Computed values

| Crystal | Symmetry | Case | Theory | Remark | Result |
|---|---|---|---|---|---|
| Si(100)-(2×1), with one H on each dimer atom | - | etch step (*Ge)2(*SiH)SiF + HF(g) → (*Ge)2SiF2 + *SiH2 (HF breaking the Si-Si dimer bond; Ge in place of two of the site's Si neighbours), 1.18 nm² cell | r²SCAN+rVV10 | - | length of the new Si-F bond in the product 1.59 Å; length of the new Si-H bond in the product 1.48 Å |
| aqueous Ge(SiH3)(OH)2-SiH3 + NH2O⁻ reaction (Ge–Si cleavage, SiGe cluster model) | - | 3 additional explicit water molecules, 1 M etchant, associative mechanism | PBE0-D3(BJ)/SMD//B3LYP-D4 | this method missed its lab check | Gibbs energy of the reactant complex relative to the separated reactants (25 °C) -8.5 kJ/mol; Gibbs energy of the first transition state relative to the separated reactants (Ge-O forms and H transfer, 25 °C) 10.6 kJ/mol; Gibbs energy of the first intermediate relative to the separated reactants (adduct, 25 °C) 8.6 kJ/mol; Gibbs energy of the second transition state relative to the separated reactants (Ge-Si breaks, 25 °C) 79.2 kJ/mol; Gibbs energy of the second intermediate relative to the separated reactants (with the bond broken and a new group on the center, 25 °C) 68.2 kJ/mol; Gibbs energy of the third transition state relative to the separated reactants (H transfer, 25 °C) 70.3 kJ/mol |
| reaction Hf(N(CH3)2)2(NH2)* → Hf(N(CH3)2)(NH2)* + N(CH3)2* on Hf/N-terminated HfN(100) | - | - | rev-vdW-DF2 | this method missed its lab check; the program warned about an electronic state | activation barrier from the adsorbed reactant 0.81 eV |
| (100)-(2×1) Si0.5Ge0.5 with one Cl on each dimer atom | - | etch step (*Si)SiCl3 → *SiCl + SiCl2(g) (SiCl2 leaving; once the site has reacted with 2 Cl2), periodic surface cell, 1.22 nm² in area | r²SCAN+rVV10 | this method missed its lab check on barriers; a better way to the gas may need less; includes the strain of a crowded layer; one random arrangement of the alloy | overall barrier (largest rise from any state to a later one, desorption included) 0.97 eV |
| the gas-phase reaction Ta2(CH3O)10 → 2 Ta(CH3O)5 | - | - | PBE0-D3(BJ) | not checked against measurements | dissociation enthalpy at 298 K 141.1 kJ/mol; reaction entropy at 298 K and 1 bar 243 J/(mol K) |
| Cu in place of one Mo atom 0.1 Å below the Mo/Si-terminated tetragonal MoSi2(110) surface | - | - | RPBE on rescaled rev-vdW-DF2 geometries | the same calculation in rev-vdW-DF2 missed its lab check on pure metals | substitution energy (Cu taken from solid Cu, Mo returned to solid Mo) 0.50 eV; segregation energy (from the like site 4.6 Å deep, negative if this site is favored) -2.61 eV |
| gaseous TaEt | - | - | ωB97M(2)//PBE0-D3(BJ) | - | energy of the quintet relative to the triplet 31.6 kJ/mol; energy of the broken-symmetry singlet relative to the triplet 29.8 kJ/mol |
| hydroxylated monoclinic HfO2(-111), with 2.3 terminal OH and 2.3 bridging OH per nm² | - | Si atom (in SiH3; bonded to 3 H, and to 2 O of the surface) of reacted SiH3Cl (split into SiH3 (on Hf and O) and Cl (on Hf)), coverage 0.76 per nm² | r²SCAN+rVV10 | other products may be lower | shortest bond length Si-H 1.50 Å; longest bond length Si-H 1.57 Å; shortest bond length Si-O (to the surface) 1.73 Å; longest bond length Si-O (to the surface) 1.83 Å; height above the adsorbate-free surface's top heavy atom 0.6 Å |
| amorphous HfO2 on amorphous SiO2 | - | Si atom (bonded to 4 O at 1.59 to 1.71 Å; 2.3 Å from the defect's centre; 1.8 Å into the amorphous SiO2 from the interface) at interstitial H (charge +1; 2.3 Å into the amorphous SiO2 from the interface) in a stack | HSE06 ΔSCF | atoms' shifts narrowly missed their lab check; one small model of the interface; includes a wider rearrangement of the stack; atoms move off their sites; the frozen core made Si's shifts 12% too large in test molecules | core-level Si 2p binding-energy shift (relative to the same atom without the defect) 0.51 eV |
| β-silicon nitride | - | complex of a missing N atom and As substituting for N (VN–AsN), in the lowest-energy configuration along its migration path | PBEsol | not checked against measurements | relaxation volume (charge +1, Fermi level at the valence band top) 10.5 Å³; relaxation volume (charge +1, Fermi level at the conduction band bottom) 12.6 Å³ |
| low-density amorphous SiO2 network | - | one Cl2 molecule | r²SCAN+rVV10 | not checked against measurements; the glass is a bond-switching model | solution energy at the lowest site (from the free gas, negative if bound, median over 5 cells) -0.52 eV; solution energy at the lowest site with zero-point energy (from the free gas, negative if bound, median over 5 cells) -0.50 eV |
| the gas-phase dissociative electron attachment e⁻ + WCl(NH2) → W(NH2)⁻ + Cl | - | - | PBE0-D3(BJ)//ωB97X-D3(BJ) | not checked against measurements; a ground state's spin is unsure | thermochemical threshold energy at 0 K 4.23 eV |
| monoclinic Co2Al9 | P21/c | - | optB88-vdW//rev-vdW-DF2 | not checked against measurements | harmonic free energy of formation at 200 °C -0.333 eV/atom; harmonic free energy of formation at 300 °C -0.329 eV/atom; harmonic free energy of formation at 400 °C -0.325 eV/atom |
| gaseous RuEt(CO) | - | name: carbonyl(ethyl)ruthenium | PBE0-D3(BJ)//ωB97X-D3(BJ) | not checked against measurements; a ground state's spin is unsure | adiabatic ionization energy (the cation is rearranged) 7.03 eV; adiabatic electron affinity 0.76 eV; anion vertical detachment energy 0.78 eV |
| amorphous multicomponent oxide with In, Ga and Zn cations in a mole ratio of 4:1:1 | - | O atom (bonded to 2 In and 1 Ga; 3.73 Å from the defect) at interstitial H (charge -1; as a hydroxyl; nearest metals Ga at 2.4 Å, In at 2.6 Å, In at 2.7 Å, In at 2.8 Å and In at 3.2 Å) | HSE06 on r²SCAN geometries | such values missed their lab check; a learned potential made the glass; metals trap two of the electrons, and in HSE06 such forms are almost never as stable as charge +1; includes a lasting rearrangement of the glass | quadrupole coupling C_Q of ¹⁷O 6.04 MHz |
| surface reaction CHCHCC(C)O_ads → CCHCC(C)O_ads + H_ads on single-crystal Ir(211) | - | - | optB88-vdW//rev-vdW-DF2 | not checked against measurements | reaction energy (each species adsorbed separately) 0.13 eV |
| monoclinic CuAl | C2/m | fluorine displaced off-center from the aluminum lattice site, Al sublattice 4i, first neighbor Cu, first-neighbor distance 2.50 Å, cell choice β = 125° | RPBE + defect scattering theory | not checked against measurements | residual resistivity in the dilute limit (averaged over directions) 13.7 μΩ cm per at.% |
| CCC(CH2)CO(ads) → CH2CCC(ads) + CO(ads) on Ru(10-15) | - | - | rev-vdW-DF2 | - | C-C distance in the transition state (breaking bond) 1.72 Å; magnitude of the transition state's imaginary frequency (rigid slab) 329 cm-1; net Bader charge on the adsorbate in the transition state -1.14 e; zero-point correction to the forward barrier -0.06 eV |
| amorphous Al2O3 with 7.2×10¹⁴ OH/cm² | - | MoO2Cl2 adsorbed on a full inhibitor layer of ethanethiol (bound by EtSH + OH* → C2H5S* + H2O; 4.5 per nm²), 1.11 nm² of surface per supercell | transition-state theory on HSE06-D3(BJ)//r²SCAN+rVV10 | not checked against measurements; one patch of a glass that a learned potential made; the slab has a lower form; with estimated vibrations | Arrhenius activation energy of molecular desorption (400 °C) 1.05 eV; log10 of the rate constant of molecular desorption in s⁻¹ (250 °C) 8.7; log10 of the rate constant of molecular desorption in s⁻¹ (400 °C) 11.0; log10 of the rate constant of molecular desorption in s⁻¹ (550 °C) 12.4 |
| gaseous TeMe(SMe) | - | name: (methanethiolato)(methyl)tellurium | ωB97M-V//ωB97X-D3(BJ) | not checked against measurements | vertical ionization energy 8.12 eV; adiabatic ionization energy 7.67 eV; adiabatic electron affinity 0.59 eV; anion vertical detachment energy 1.56 eV |
| aqueous conversion of [Si(C6H5O3)(OH)4]⁻ (trigonal bipyramidal, singlet, ligand bound by 1 phenolic O) to [SiO(C6H5O3)(OH)2]⁻ (tetrahedral, singlet, ligand bound by 1 phenolic O) | - | balanced by liquid water; ligand, in any protonation state: maltolate | LC-ωPBE-D3(BJ)/SMD//B3LYP-D4 with no outer waters | not checked against measurements | standard Gibbs energy change at 25 °C 1.0 kJ/mol |
| N–Mg pair (neutral atoms, isolated) | - | head-on impact, CM-frame energies, lowest electronic state obtained | scalar-relativistic ωB97M-V | not checked against measurements | distance of closest approach (at 1 eV) 1.590 Å; distance of closest approach (at 3 eV) 1.449 Å; distance of closest approach (at 10 eV) 1.218 Å; distance of closest approach (at 30 eV) 0.943 Å; distance of closest approach (at 100 eV) 0.659 Å; distance of closest approach (at 300 eV) 0.4643 Å |
| wurtzite Al0.75Sc0.25N with 4.17% of the anions replaced by P | - | fully relaxed Al36Sc12P2N46 supercell, one special quasi-random structure | r²SCAN+rVV10 | this method missed its lab check | electromechanical coupling kt² 12.4 % |
| bare W(110) | - | ordered monolayer of the sulfonic acid C4H10O3S (R-SO3H → RSO3* + ½ H2, R = butyl) | rev-vdW-DF2 | this kind of calculation missed its lab check | packing density with the lowest energy per molecule (out of 3.54, 4.04 and 4.72) 4.72 molecules/nm² |
| AlMe3 adsorbed on the bare (100) surface of TiC | - | not dissociated, surface concentration 0.82E14 cm-2 | r²SCAN+rVV10 | - | net Bader charge on the adsorbate 0.06 e; work function change on adsorption 0.08 eV |
| wet-etch step in which aqueous HF and H3O⁺ together break the Si-N bond of SiH2(NH2)-NHSiH3 (a cluster representing high-hydrogen-content nitride or polysilazane) | - | 3 more waters included explicitly, 1 mol dm⁻³ etchant with its components already associated, proceeds associatively | PBE0-D3(BJ)/SMD//B3LYP-D4 | this method missed its lab check; probably overstates the barrier, as another protonated group would leave first; ωB97M-V's Si-N barriers are far below those from measured etch rates | Gibbs energy barrier at 25 °C (largest rise from the reactants or any minimum reached first) 26.0 kJ/mol; log10 of the Eyring rate per bond in s⁻¹ (25 °C, 1 mol/L of preassociated etchant) 8.2 |
| tetragonal perovskite PTO | - | S substituting for O (SO), at the 1b Wyckoff position with 1 Ti nearest neighbours, average distance 1.76 Å | r²SCAN | - | distance from the S atom to its nearest neighbour, O (charge +6) 1.52 Å; displacement of the S atom from the lattice site (charge +6) 2.06 Å |
| hexafluoroacetylacetone (enol) adsorbed on bare amorphous InGaZnO4 | - | not dissociated, surface concentration 0.86E14 cm-2 | RPBE-D3//r²SCAN+rVV10 | not checked against measurements; one small patch, and a learned potential made the glass; at best metastable, as a reacted form is lower in r2SCAN+rVV10; a bond of the surface opens | adsorption energy (negative if bound) -1.32 eV |
| dissociation of adsorbed BH2OC(CH3)(CHC(CH3)(O)) into acac* and BH2* on Rh(211) | - | acac: acetylacetonate | RPBE//rev-vdW-DF2 | not checked against measurements | reaction energy (each species adsorbed separately) -0.41 eV |
| Be–Ga pair (neutral atoms, isolated) | - | zero of energy at infinitely separated atoms, lowest electronic state obtained | scalar-relativistic PBE0 | not checked against measurements | interaction energy (0.8 Å apart) 59.51 eV; interaction energy (0.9 Å apart) 38.83 eV; interaction energy (1 Å apart) 26.25 eV; interaction energy (1.1 Å apart) 18.04 eV; interaction energy (1.2 Å apart) 12.39 eV; interaction energy (1.3 Å apart) 8.400 eV |
| [Ta(C2O4)(OH)3(H2O)](aq) | - | distorted octahedral, singlet, ligand bound by 2 carboxyl O; ligand, in any protonation state: oxalate | B3LYP-D4/C-PCM with no outer waters | - | O-H bond length of the most positive H 0.972 Å; zero-point energy 231.6 kJ/mol; coordination number of Ta 6 |
| wurtzite Zn0.67Mg0.33O:Ti with 2.08% cation-site substitution and 2.08% of cation sites vacant for charge compensation | - | fully relaxed Zn30Mg16TiO48 supercell, one special quasi-random structure | HSE06 | the same calculation in r2SCAN+rVV10 missed its lab check | optical permittivity perpendicular to c 3.31; optical permittivity along c 3.37 |